Calculated properties

1. Al2As4BGa [R3m]: DFT (PBEsol) (remark: doubtful: the gap is so narrow that the bands may be inverted) directionally averaged hole effective mass (harmonic mean) 0.144 m0